Simulation summary

Nb2VN3 (space group P-62m) by DFT-r2SCAN → crystallographic density Dx 7.09 g/cm3, cohesive energy 6.61 eV atom⁻¹, electronic density of states at the Fermi level N(EF) 0.201 per eV per atom
V3O4 (space group I4132) by DFT-r2SCAN → shear modulus G 83 GPa, E 214 GPa